P63mc 4H-SiC with 2.78% Tl occupancy of the C sublattice (1.3×10²¹ cm⁻³), r2SCAN cell dimensions of the dopant-free crystal, periodic neutral dopants, h site 4-fold coordinated by Si, local point group 3m, spin-orbit effects excluded
functional: LAK on r2SCAN geometries
remark: not checked against measurements; another form is close in energy, and other methods may prefer it
Tl character of the CBM: 6.7 %
energy of the minority-spin conduction band edge relative to the majority-spin edge: 0.033 eV